Calculated properties

According to GW (G0W0@r²SCAN), Mg2CdO3 (space group P-3m1) (start: r²SCAN) has a calculated electronic band gap of 4.4 eV.
At the HSE level, PbSn4Te5 (space group I4/mmm, tetragonal) shows a calculated electronic band gap of 0.3 eV.
According to G0W0 with spin-orbit coupling, Ba3N8O6P6 (space group P-3, trigonal) has a calculated electronic band gap of 7.0 eV.
At the HSE level, GeTe5Tl2 (space group P4/mbm, tetragonal) shows a calculated electronic band gap of 0.2 eV. Experimentally, GeTe5Tl2 (P4/mbm) has a band gap of 0.17 eV (Seebeck curve shape).
According to HSE, YAlO3 (space group Pnma) has a calculated electronic band gap of 7.4 eV.
At the HSE level, AgHg2AlSe4 (space group I-42m) shows a calculated electronic band gap of 1.0 eV.
According to HSE, GaS6Sm3 (space group Cmc2_1, orthorhombic) (remark: 4f levels left out) has a calculated electronic band gap of 3.0 eV.
At the G0W0 with spin-orbit coupling level, O10Sr4Zr3 (space group Fmm2, orthorhombic) shows a calculated electronic band gap of 5.5 eV.
At the DD-RSH-CAM with spin-orbit coupling level, Cu2Ga2STe3 (space group C2, monoclinic) shows a calculated electronic band gap of 1.6 eV.
At the HSE level, MgCr2Se4 (space group C2/m) shows a calculated electronic band gap of 1.1 eV.
At the r²SCANh level, BaO10W3 (space group P2_1/c, monoclinic) shows a calculated electronic band gap of 4.1 eV.
According to an optimally tuned hybrid with spin-orbit coupling, AlAs2Na3 (space group Ibam, orthorhombic) has a calculated electronic band gap of 2.1 eV.